Computed values

Crystal & System & Method & Remark & Bader charge of F (ground state) [e] & Bader charge of F (with the core hole, counting its charge) [e] \\
\hline
surface-fluorinated ($\bar{1}$11)-oriented monoclinic HfO$_2$ (fluorine areal density 18.3 nm⁻²) & surface F atom (bonded to 2 Hf; 3.1 Å below the adsorbate-free surface's top heavy atom) beside intact adsorbed MgCp2, coverage 0.76 × 10¹⁴ cm⁻² & r²SCAN on r²SCAN+rVV10 geometries & the surface is metastable, as it has a lower form; partly dissociated, with a bond stretched by over 18%; a bond of the surface opens & -0.75 & -0.03 \\